Calculated properties

## CsSrNpBr$_6$ (Cc, monoclinic)
r²SCAN+rVV10 results
μ_0M_s: 0.14 T

## Rb$_3$U$_2$S$_7$ (C2/m, monoclinic)
r²SCAN+rVV10 results
μ_0M_s: 0.034 T

## NiAs$_2$O (C2/m, monoclinic)
r2SCAN meta-GGA results
μ_0M_s: 0.17 T
spin polarization at the Fermi level: 73 %

## K(O$_2$)$_4$ (P1, triclinic)
r2SCAN meta-GGA results
μ_0M_s: 0.24 T